| Formula | Space group | measured | Method | Remark | Formation enthalpy [eV atom⁻¹] |
|---|---|---|---|---|---|
| C$_3$NbSiW | No. 156 | - | rev-vdW-DF2 | - | 0.2 |
| ordered Mg$_{0.25}$Hg$_{0.75}$S$_{0.25}$Te$_{0.75}$ | No. 38 | - | DFT-PBEsol | - | -0.3 |
| ordered In$_{0.75}$Ga$_{0.25}$Te$_{0.25}$S$_{0.75}$ | No. 6 | - | r2SCAN+D3(BJ) | - | -0.6 |
| Sc2Zr2O7 | Fd-3m | - | hybrid DFT (HSE06) | - | -3.4 |
| ordered PbSe$_{0.25}$S$_{0.5}$Te$_{0.25}$ | No. 12 | - | DFT (r2SCAN) | - | -0.6 |
| MgLaZn2In | I-4m2 | - | DFT (r2SCAN) | - | -0.4 |
| copper zinc indium selenide (CuZnInSe$_3$) | No. 8 | - | DFT (r2SCAN) | - | -0.6 |
| BaCaC2O6 | P21/m | - | AM05 | doubtful: it includes the strain energy of another functional's geometry | -2.3 |
| silver tungsten telluride (Ag$_2$WTe$_4$) | No. 121 | - | rVV10 | - | 0.1 |
| AsGa$_4$NP$_2$ | No. 121 | - | DFT-PBEsol | - | -0.3 |
| ordered Ta$_{0.5}$Nb$_{0.5}$Mo | No. 6 | - | PET-OMat-S (machine-learned potential) | - | -0.1 |
| ordered WTiTe$_{2.5}$Se$_{1.5}$ | No. 6 | - | hybrid DFT (HSE06) | doubtful: it includes the strain energy of another functional's geometry | -0.6 |
| SrPtAl2 | R3m | - | DFT-PBEsol | - | -0.7 |
| ordered ZnS$_{0.25}$Se$_{0.25}$Te$_{0.5}$ | No. 121 | - | r2SCAN+D3(BJ) | doubtful: it includes the strain energy of another functional's geometry | -0.7 |
| Ta3B2 | P4/mbm | - | DFT (r2SCAN) | doubtful: it includes the strain energy of another functional's geometry | -0.7 |
| zirconium carbide (ZrC) | No. 191 | ZrC (Fm-3m): formation enthalpy -44.1 kcal/mol, or -0.956 eV/atom (298 K) | DFT (LDA) | - | -0.2 |
| molybdenum nitride (Mo$_3$N$_2$) | No. 167 | - | DFT-PBEsol | - | -0.4 |
| mercury gallium bismuth telluride (HgGa$_4$Bi$_4$Te) | No. 160 | - | DFT (r2SCAN) | - | -0.1 |
| ordered Si$_{0.5}$Ge$_{0.1}$Sn$_{0.4}$ | No. 119 | - | DFT-PBEsol | - | 0.1 |
| As$_3$B$_4$Ga$_2$Sb$_3$ | No. 156 | - | r2SCAN+SOC | - | 0.1 |
| ordered LaPtI$_{0.5}$Br$_{0.5}$ | No. 12 | - | r2SCAN+D3(BJ) | - | -1.7 |
| Mg3MoO6 | R3 | - | MS2 | doubtful: it includes the strain energy of another functional's geometry | -2.4 |
| copper gallium tin telluride (CuGaSnTe$_4$) | No. 82 | - | DFT-PBEsol | - | -0.2 |
| AlLa$_3$Mg$_2$Y$_3$Zn$_3$ | No. 44 | - | DFT-PBEsol | - | -0.2 |
| AuO$_4$S | No. 82 | - | DFT-PBEsol | - | -0.8 |
| ordered BeZn$_{1.5}$Cd$_{0.5}$SeTe$_2$ | No. 5 | - | SCAN | doubtful: it includes the strain energy of another functional's geometry | -0.5 |
| intermetallic La$_3$Pt$_6$Cu$_2$Au | No. 12 | - | hybrid DFT (HSE06) | - | -0.8 |
| Ga4AsBi3 | R3m | - | hybrid DFT (HSE06) | - | -0.1 |
| BaSrRh2Co2As4 | C222 | - | SOGGA | - | -0.7 |
| Sc2InYN4 | P2/m | - | DFT (r2SCAN) | - | -1.6 |
| SnSiO4 | Pmmm | - | hybrid DFT (HSE06) | - | -2.0 |
| ordered W$_{0.5}$Mo$_{0.5}$Se$_{1.5}$Te$_{0.5}$ | No. 156 | - | optB88-vdW | doubtful: it includes the strain energy of another functional's geometry | -0.5 |